DFT results

Crystal & System & Theory & Remark & Result \\
\hline
otherwise clean Ge(001)-2×1 & reaction CH2* → CH* + H* (decomposition of an adsorbed fragment; the group's H moves to a surface Ge atom that is bonded to its site) bridging neighbouring atoms of two dimers in one row (Ge and Ge), 2.56 nm² cell & RPBE//r2SCAN+rVV10 & not checked against measurements; other bonds change too; the surface rearranged as it relaxed & Δ$_r$E 0.71 eV \\
BH$_3$* → BH$_2$* + H* on Mo(321) precovered with 3.6 N(CH$_3$)$_2$/nm² & 1.11 nm² cell & rev-vdW-DF2 & not checked against measurements; the layer rearranges into a higher form than its reference, and a lower one may exist & energy change of the surface reaction, each species adsorbed on its own -0.56 eV \\
bond-breaking step Si$_2$H$_6$* → SiH$_3$SiH$_2$* + H* on oxygen-precovered ruthenium (10-15), 8.9 O nm⁻² & 1.35 nm² cell & RPBE//rev-vdW-DF2 & not checked against measurements; it may split as it lands; the layer rearranges into a higher form than its reference, and a lower one may exist; an adsorbate has partly split; an adsorbed state may be short-lived; the search may have missed a lower arrangement of the layer & energy change of the surface reaction, each species adsorbed on its own -0.75 eV \\